Calculated properties

A slab cut parallel to the (001) plane of Fe-Pt compound Fe2Pt (roughly 11 Å in thickness, outermost Fe sites occupied by Cu) was studied in r2SCAN, where its E_vac − EF equals 4.60 eV. the orthorhombic palladium telluride Pd3Te2 (110) surface [Cmcm] (11.1 Å thick film) was studied in OFR2, where its E_vac − EF equals 4.69 eV. Within r2SCAN+rVV10, the orthorhombic vanadium gold sulfide V2AuS4 (100) surface [Imm2] (7.8 Å thick film) is found to have an E_vac − EF of 4.93 eV. A slab cut parallel to the (100) plane of Ba3Al2GeSi (ca. 11 Å thick, in the ordered crystal's own setting) was studied in HSE06, where its E_vac − EF equals 3.08 eV.